Calculated properties

[r²SCAN] LiAsSe in P21/m: enthalpy of formation = -0.69 eV atom⁻¹